First-principles data

antipolar Pbca ZrO2 (011) slab in vacuum (8 cation layers), indexing cell 10.1 Å × 5.3 Å × 5.1 Å, H2O uptake of 6 per 74 Å² per side by r2SCAN+rVV10 (remark: not checked against measurements) => average Bader charge q of non-cation-bound H2O at the surface -0.01 e